CdHg6Te7 [Cm], Br_Te defect (site 6 of 7), 1 in 21 / r²SCAN (remark: doubtful) / energy of substitution -0.20 eV
Cu2CdSnS2Se2 [C2], Br_Se defect, 1 in 8 / HSE06 / calculated highest occupied to lowest unoccupied eigenvalue gap 0.000 eV
Fe3Ni4Ga [I4/mmm], (100) slab, 8.8 Å film / r²SCAN / net spin moment 1.38 μ_B/atom
IrBiS [Pca21], (100) slab, 6.1 Å film / HISS+SOC / EA 4.08 eV
HfTa2Nb2 [R-3m] / PBEsol / average volume per atom 18.2 Å³/atom
wurtzite InP, Te_In defect, 1 in 24 / r²SCAN / net spin magnetic moment per cell 1 μ_B / maximum local spin moment 0.270 μ_B
Ag2CuAlSe4 [I-4], Mg_Cu defect, 1 in 4 / PBEsol / cell length a 5.794 Å / unit-cell parameter c 11.21 Å / mean dopant–neighbour distance over the 4 closest atoms 2.552 Å / volumetric strain based on volume per atom 1.740 %
MoMnFeAl [F-43m], (110) surface, 8.2 Å film / r²SCAN (remark: doubtful) / mean density of states in a window of roughly ±0.2 eV centred on E_F 0.665 states/eV per atom / degree of spin polarisation around E_F -4.94 % / maximum local spin moment 3.580 μ_B
Pd6Au3In2Sb [Immm], (001) slab, 6.4 Å film / EV93 / mean density of states in a window of roughly ±0.2 eV centred on E_F 0.490 states/eV per atom
La2PdAgGe2 [P-6m2], (11-20) surface, 11.0 Å film / r²SCAN / average nearest-neighbor distance ⟨d_NN⟩ 2.719 Å / extent of the slab's atomic coordinates along the surface normal 9.209 Å / separation of the closest pair of atoms 2.515 Å
AgZn4 [C2/m], neutral Zn-on-Ag antisite, 30-atom cell, Zn-rich / PBEsol / energy of formation 0.31 eV
LiZrRhPb [F-43m], Sb_Pb defect, 1 in 8 / r²SCAN / cell length a 6.520 Å / mean dopant–neighbour distance over the 8 closest atoms 2.778 Å / volumetric strain based on volume per atom -0.205 %
Fr2WF6 [Fm-3m], Sb_W defect, 1 in 4 / M11-L / mean density of states in a window of roughly ±0.4 eV centred on E_F 0.460 states/eV per atom
Mg5Sc4 [I4/mmm], (110) slab, 13.3 Å film / PBEsol / γ_surf 1.35 J m⁻²
RbAgI2 [I-4m2], neutral Ag_i defect, 36-atom cell / r²SCAN+rVV10 (remark: doubtful: the moment doesn't fit the electron count, so bands are partly filled on this k-mesh) / calculated largest gap near E_F 2.155 eV / calculated highest occupied to lowest unoccupied eigenvalue gap 0.000 eV
Zr3S2Te2Se2 [P1] / rev-vdW-DF2 / heat of formation -1.31 eV atom⁻¹
CuIn [P6/mmm] / TM (remark: doubtful: it includes the strain energy of another functional's geometry) / heat of formation -0.01 eV atom⁻¹
WPt2Cu [P4/mmm], neutral W_Cu defect, 32-atom cell, from the pure elements / N12 (remark: doubtful: it includes the strain energy of another functional's geometry) / energy of formation 1.32 eV
MgNi2Al [Fm-3m] / BLYP (remark: doubtful: it includes the strain energy of another functional's geometry) / heat of formation -0.47 eV atom⁻¹
NaLiBe2As2 [P-3m1] / HSE06 / calculated VBM–CBM gap 2.00 eV
half-Heusler HfRuSb, (110) slab, 17.7 Å film / r²SCAN / vacuum work function 4.06 eV
Mg2In9Sn [P4/mmm], Ca_Mg defect, 1 in 4 / r²SCAN / energy of substitution -1.24 eV
Sn8Ge3Si5 [Pm], P_Si defect (site 3 of 5), 1 in 10 / LDA / mean density of states in a window of roughly ±0.4 eV centred on E_F 0.145 states/eV per atom
Ta2WMn [P4/mmm] / HSE06 / calculated VBM–CBM gap 0.00 eV